Q: What does DFT-r2SCAN give for PdRhBaSb₂ in P4/nmm?
A: The density of electronic states g(E) within roughly 0.2 eV on either side of the Fermi level is 0.524 states/eV per atom.